Computed values

Compound & Space group & System & Theory & Remark & Result \\
\hline
cesium hexafluorosilicate & Fm$\bar{3}$m, #225 & at the lattice parameters of Tl$_2$SiF$_6$ & PBE0@PBE & - & theoretical band gap 10.96 eV \\
TiSeN$_2$S & I$\bar{4}$m2, #119 & - & PET-MAD-S 1.6 (machine-learned potential) & without LO-TO splitting & top optical phonon 611 cm-1 \\